Calculations on N on O's site in BaSr2O3 [Immm] (site 4j at 0.5 0 0.18) with r²SCAN with HSE06 band edges yield a zero-phonon energy for hole capture at a centre of charge -1 of 2.24 eV, a Franck–Condon relaxation energy on hole trapping by the -1 charge state of 0.82 eV, an average phonon energy ⟨ħω⟩ for hole trapping at a defect of charge -1 of 37 meV, a lower bound on the electron–phonon coupling strength (Huang–Rhys S) for hole capture at defect charge -1 of 22.0, a classical activation energy for non-radiative capture of a hole by the defect with charge -1 of 0.61 eV and an emission peak energy for radiative hole capture in charge state -1 of 1.41 eV.
With HSE06, we obtain for Al(B)–Al(B) in h-boron nitride [P63/mmc, No. 194] a defect magnetic moment μ in the q = +1 state of 1 μ_B.
Calculations on the (001) surface plane of Bi2PdRhSr [P21/m, No. 11] (terminated by Pd over 2 Bi) with r²SCAN+rVV10 yield a work function φ of 4.31 eV.
Calculations on the (021) surface of K2TeOF4 [Cmcm] (ending in K over KOF2, from the bulk band edges) with r²SCAN yield an ionization potential of 6.32 eV.
With r²SCAN+rVV10 with HSE06 band edges, we obtain for the point defect Se(i) in Mg3Te2Se [Cc, No. 9] a zero-phonon energy for hole capture at a centre of charge -2 of 2.25 eV, a Franck–Condon relaxation energy on hole trapping by the -2 charge state of 0.59 eV, an average phonon energy ⟨ħω⟩ for hole trapping at a defect of charge -2 of 21 meV, a lower bound on the electron–phonon coupling strength (Huang–Rhys S) for hole capture at defect charge -2 of 28.6, a classical activation energy for non-radiative capture of a hole by the defect with charge -2 of 1.18 eV and an emission peak energy for radiative hole capture in charge state -2 of 1.67 eV.
With r²SCAN+rVV10, we obtain for the (010) surface plane of copper germanium telluride [Imm2, No. 44] (terminated by CuTe over GeTe) a work function φ of 4.67 eV.
With r²SCAN with HSE06 band edges, we obtain for the point defect H(i) in caesium nitrite [P3121, No. 152] (in equilibrium with the phases into which the crystal would decompose) a formation energy with the Fermi level at midgap of 2.16 eV.
Calculations on the (100) surface plane of AlBa2S4 [P-1, No. 2] (terminated by S over AlS) with r²SCAN+rVV10 yield a γ_surf of 0.53 J m⁻².
Calculations on a random solid solution of Ge0.075Zr0.925O2 [P21/c, No. 14] with r²SCAN yield a heat of formation of -3.57 eV atom⁻¹.
Calculations on the point defect Y(i) in diyttrium tritelluride [R-3m, No. 166] (in the growth that favours it most) with r²SCAN+rVV10 with HSE06 band edges (remark: further charges may be stable) yield a formation energy at the VBM for charge state +3 of -1.66 eV, a formation energy at the VBM for charge state +2 of -1.05 eV and a formation energy at the VBM for charge state +1 of -0.06 eV.
Calculations on the point defect Si(i) in pseudowollastonite (monocalcium silicate) [C2/c, No. 15] with r²SCAN with HSE06 band edges (remark: further charges may be stable) yield an emission linewidth at room temperature for hole capture by the 0 charge state of 0.86 eV.
Calculations on the (110) surface plane of NiSi64 [P-43m, No. 215] (terminated by NiSi16 over 16 Si, from the bulk band edges) with HSE06 yield an ionization potential of 5.14 eV.
Calculations on Sr vacancy in SrHg2O2Cl2 [P21/c] with DD-RSH-CAM yield a (2-/0) charge transition level above the VBM of 2.27 eV and a (2-/0) charge transition level below the CBM of 2.00 eV.
With HSE06, we obtain for Sc vacancy in CaSc2O4 [Cmcm] a (2-/+) charge transition level above the VBM of 1.27 eV, a (2-/+) charge transition level below the CBM of 3.21 eV, a (3-/2-) charge transition level above the VBM of 1.57 eV and a (3-/2-) charge transition level below the CBM of 2.91 eV.
With r²SCAN+rVV10 with HSE06 band edges, we obtain for the point defect As(Sn) in chalcopyrite cadmium tin diarsenide a (0/+) charge transition level above the VBM of 0.27 eV and a (0/+) charge transition level below the CBM of 0.00 eV.
Calculations on the point defect F(Se) in HgCu2GeSeS3 [Cm, No. 8] with HSE06 yield a (0/+) charge transition level above the VBM of 0.94 eV and a (0/+) charge transition level below the CBM of 0.00 eV.